DFT results

## orthorhombic NiCu3 [Pmm2, no. 25]
DFT-HSE06 results
calculated band gap Eg: 0.00 eV
expt.: Cu0.75Ni0.25 (alloy, Fm-3m): band gap = 0 eV (metallic, no gap)

## triclinic Fe4Sb5O13 [P-1, no. 2]
mBEEF results
remark: not the ground state
largest on-site spin moment: 4.123 Bohr magnetons

## monoclinic MnFe5CoGe [P2/m, no. 10], ordered, space group P2/m, 32% unlike pairs
DFT-PBEsol results
relative energy E_rel (reference: Pm ordering): -6.513 meV atom⁻¹
isotropic Poisson ratio (VRH): 0.313
polycrystalline longitudinal elastic wave velocity vl: 6.040 km s⁻¹
aggregate shear-wave velocity VS: 3.150 km s⁻¹
Debye characteristic temperature from elastic data: 468.4 K

## trigonal Nb3CoNi2Si3 [P3m1, no. 156]
PET-OMat-S (machine-learned potential) results
volume per atom: 15.3 Å3/atom

## tetragonal SrY2F8 [P4/mmm, no. 123]
mBEEF results
calculated Eg (direct): 7.398 eV

## AsSO [I4/mmm]
DFT (LDA) results
minimum optical phonon frequency ω_min at the Γ point (imaginary modes negative): -139.6 1/cm

## orthorhombic Lu4CTe3 [Cmmm, no. 65]
v2-sregTM results
calculated band gap Eg: 0.00 eV

## orthorhombic Zn2Hg2S3Te [Pmmm, no. 47]
DFT-PBEsol results
formation enthalpy: -0.14 eV atom⁻¹

## KBrI6 [C2/m]
SevenNet-l3i5+D3(BJ) (machine-learned potential) results
formation enthalpy: -0.77 eV atom⁻¹

## monoclinic RbAlS2 [C2/c, no. 15]
DFT-PBEsol results
electron band mass: 0.32 m_e

## BaClI [C2/m]
optB88-vdW results
remark: doubtful
harmonic average of the effective mass of holes over crystal directions: 1.605 m_e

## monoclinic AuAsO4 [C2/c, no. 15]
DFT-HSE06 results
remark: doubtful: two programs disagree under PBEsol
formation enthalpy: -0.74 eV atom⁻¹

## trigonal Hf3V2Se9Te [P3m1, no. 156]
DFT-HSE06 results
magnetic moment: 0.17 μB/atom

## CuPtI6 [C2/m]
r2SCAN+D3(BJ) results
volume per atom: 32.9 Å3/atom

## orthorhombic CaSnBi2O8 [Cmmm, no. 65]
DFT-r2SCAN results
volume per atom: 13.7 Å3/atom

## orthorhombic Nb2SbO7F [Cmmm, no. 65], (001) plane strained biaxially by +1.5%
DFT-HSE06 results
maximum first-shell bond length around fluorine: 2.139 angstrom
relative change in the (001) interplanar spacing: -0.230 %

## orthorhombic ZrSc2Pt3In3 [Amm2, no. 38]
HSE12 results
volume per atom: 19.2 Å3/atom

## monoclinic Au2InBi2 [P21/m, no. 11], (100) plane strained biaxially by +1.6%
DFT-PBEsol results
strain energy per atom: 3.699 meV atom⁻¹
⟨σ∥⟩ (tension positive): 1.422 GPa

## rhombohedral IrInF6 [R-3m, no. 166]
DFT-HSE06 results
volume per atom: 20.2 Å3/atom

## orthorhombic Y3Pt4As4 [Immm, no. 71]
DFT-PBEsol results
density of electronic states g(E) within roughly 0.4 eV on either side of the Fermi level: 0.397 states/eV per atom

## tetragonal Co2PdFe4 [I4mm, no. 107], (110) plane strained biaxially by +0.8%
DFT-r2SCAN results
relative change in the (110) interplanar spacing: -0.722 %

## monoclinic Sc2AlN3 [Cm, no. 8]
DFT-PBEsol results
theoretical density: 3.606 g/cc
⟨dNN⟩: 2.015 angstrom
cell length a: 10.88 angstrom
b: 3.524 angstrom
c-axis length: 7.637 angstrom
lattice parameter β (conventional cell): 90.69 deg

## tetragonal YCu2Sn2 [P4/nmm, no. 129], +2% biaxial strain in (001), no Poisson relaxation
DFT-PBEsol results
strain energy per atom: 9.318 meV atom⁻¹
⟨σ∥⟩ (tension positive): 3.551 GPa

## Ni7Si [Fm-3m]
DFT-PBEsol results
formation enthalpy: -0.24 eV atom⁻¹